DFT results

When AlNi3Ca2As4 (No. 115) is calculated with r2SCAN meta-GGA, the intraband plasma frequency is 3.30 eV, the square root of the mean-square Fermi velocity is 3.85 ×10⁵ m/s, the ρ0 × λ is 19.6 ×10⁻¹⁶ Ω m², the minimum unscreened plasma frequency is 2.07 eV, the highest plasma frequency ωp in any direction is 3.77 eV and the best-axis ρλ is 15.9 ×10⁻¹⁶ Ω m².
When Ta3W2Pd (P4/mmm) is calculated with r2SCAN meta-GGA, the intraband plasma frequency is 4.49 eV, the square root of the mean-square Fermi velocity is 3.93 ×10⁵ m/s, the ρ0 × λ is 10.8 ×10⁻¹⁶ Ω m², the minimum unscreened plasma frequency is 4.39 eV, the highest plasma frequency ωp in any direction is 4.67 eV and the best-axis ρλ is 10.4 ×10⁻¹⁶ Ω m².
When Ga3RuHo (No. 221) is calculated with r2SCAN meta-GGA, the intraband plasma frequency is 3.58 eV, the square root of the mean-square Fermi velocity is 5.03 ×10⁵ m/s and the ρ0 × λ is 20.7 ×10⁻¹⁶ Ω m².
When SnFeMn2N (No. 123) is calculated with r2SCAN meta-GGA, the intraband plasma frequency is 3.64 eV, the square root of the mean-square Fermi velocity is 4.37 ×10⁵ m/s, the ρ0 × λ is 17.5 ×10⁻¹⁶ Ω m², the minimum unscreened plasma frequency is 3.51 eV, the highest plasma frequency ωp in any direction is 3.71 eV and the best-axis ρλ is 17.1 ×10⁻¹⁶ Ω m².